Calculated properties

[HSE06 hybrid DFT] Ca3Ag2Cl8 (R-3m, no. 166): computed band gap = 4.8 eV
[r2SCAN meta-GGA] Ti6PtSn (Pm-3, no. 200): E_form = -0.5 eV per atom
[r2SCAN meta-GGA] Y8Rh5C12(110) (C2/m, no. 12): surface energy = 1.7 J/m2
[r2SCAN+rVV10] SnBr2 (Pnma): E_form = -0.8 eV per atom [lab value: formation enthalpy -63.6 kcal/mol (single crystal, 298 K)]